IrNSiSr (P4/nmm); r²SCAN; Sr-site V_zz -1.72 ×10²¹ V/m²; electric field gradient asymmetry η at the strontium nucleus 0.00; Sr NQCC (absolute value) 12.7 MHz; Sr NQR frequency ν_NQR (highest line) 2.12 MHz; Si-site V_zz -4.61 ×10²¹ V/m²; electric field gradient asymmetry η at the silicon nucleus 0.00
ordered TiTe0.5S1.5 (Pm); r2SCAN+rVV10; Fermi-level density of states 0.24 per eV per atom